First-principles data

c-boron phosphide, germanium incorporated on the boron sublattice
functional: DD-RSH-CAM
remark: this charge state isn't settled
nearest-neighbour Ge–P distance, charge state 0: 2.20 Å
off-center displacement of Ge (charge state 0): 0.01 Å